{"compound": "CrInS3", "space_group": "Cmc21", "system": "ultrathin sheet, 1 layer", "method": "HSE06 hybrid DFT", "ionization potential [eV]": 6.88}
{"compound": "AgCs2S4V", "space_group": "Fddd", "system": "(010) facet, 17.4 Å film", "method": "HSE06 hybrid DFT", "mean nearest-neighbour (NN) spacing [angstrom]": 2.516, "film thickness (nucleus to nucleus) [angstrom]": 16.38, "minimum distance between any two atoms [angstrom]": 2.130}
{"compound": "Er2Sn2O7", "space_group": "Fd-3m", "system": "N substituting for O (next to 4 Er), 1 in 28", "method": "GGA-PBEsol", "ΔE_sub [eV]": 5.19}
{"compound": "Al3Cu2", "space_group": "P-3m1", "system": "Pb atom occupying a Cu lattice site (Pb_{Cu}), 1 in 12", "method": "LAK", "D(E) averaged from about 0.4 eV below to about 0.4 eV above EF [states/eV per atom]": 0.257}